crystal; symmetry; functional; ΔE_f [eV/atom]
C2 Hf1 Lu1; R-3m; r2SCAN; -0.67